Computed values

Calculations on BaSr2AgCl8 (P-1, triclinic) with r²SCAN+rVV10 yield an electron effective mass along [1−10] of 12 mₑ.
With r²SCAN, we obtain for La2AmO5 (C2/c, monoclinic) an effective electron mass in the c direction of 4.3 mₑ.
Calculations on Ac3WO7 (Cmcm) with r²SCAN+U yield an effective electron mass in the c direction of 0.78 mₑ, an electron effective mass along [010] of 1.5 mₑ and an effective electron mass in the a direction of 2.6 mₑ.
With r²SCAN, we obtain for In3Al13S21 (Cm, monoclinic) an electron effective mass along [010] of 1.7 mₑ, an electron effective mass at 15° from [10−1] of 2.2 mₑ and a m_e* (33° from c*) of 5.6 mₑ.
With r²SCAN, we obtain for orthorhombic beryllium silicon nitride (Pna2_1, orthorhombic) an effective electron mass in the c direction of 0.36 mₑ, an effective electron mass in the a direction of 0.58 mₑ and an electron effective mass along [010] of 0.60 mₑ.
Calculations on C12H7Br3O (P-1, triclinic) with r²SCAN+rVV10 yield an electron effective mass at 19° from [1−10] of 1.1 mₑ, a m_e* (9° from c*) of 2.6 mₑ and an electron effective mass at 11° from [110] of 36 mₑ.
With r²SCAN, we obtain for Sm2GeB2O8 (Pbcn, orthorhombic) an effective electron mass in the c direction of 0.65 mₑ, an electron effective mass along [010] of 0.66 mₑ and an effective electron mass in the a direction of 1.1 mₑ.
With r²SCAN, we obtain for PtCrGeO6 (P4_2nm, tetragonal) an effective mass of electrons in the (001) plane of 3.5 mₑ and an effective electron mass in the c direction of 7.0 mₑ.
Calculations on NaY2PaS6 (R3, rhombohedral) with r²SCAN+rVV10 yield an effective mass of electrons in the (001) plane of 23 mₑ and an effective electron mass in the c direction of 33 mₑ.
Calculations on Na2BaP2O7 (R32, rhombohedral) with r²SCAN yield an effective mass of electrons in the (001) plane of 0.57 mₑ and an effective electron mass in the c direction of 0.70 mₑ.
With r²SCAN+rVV10, we obtain for Ga4SnTe7 (Pc, monoclinic) an electron effective mass along [010] of 0.28 mₑ, an electron effective mass at 3° from the a axis of 0.42 mₑ and a m_e* (3° from c*) of 0.65 mₑ.
Calculations on Pd3V2S8 (P-3m1, trigonal) with r²SCAN+rVV10 yield an effective mass of electrons in the (001) plane of 1.3 mₑ and an effective electron mass in the c direction of 0.70 mₑ.